Calculated properties

- Cu(111)/Ga₂O₃(100) (β-gallia structure): r2SCAN+rVV10 with HSE06 band edges barrier height ΦBn 0.61 eV [experimental value: Cu on Ga2O3 (β): Schottky barrier for electrons = 1.32 eV (film, 1.6e+18 carriers per cm³, n-type, sputtered contact on PLD epilayer, ideality factor 1.03, I-V)]
- Si→Sb substitution at the MoSi₂(001)/Si(110) junction interface, at a coverage of 1.59 × 10¹⁴ atoms cm⁻²: HSE06 (remark: an idealized interface; the same calculation in r2SCAN failed its lab check) electron SBH 0.52 eV, φB,p 0.63 eV
- ZrH on ZnO(000-1): r2SCAN with HSE06 band edges (remark: this method failed its lab check) barrier height ΦBn 0.44 eV, barrier height ΦBp 2.06 eV
- HfRu contact on InGaP₂(001): r2SCAN with HSE06 band edges (remark: this method failed its lab check) barrier height ΦBn 0.76 eV, barrier height ΦBp 0.97 eV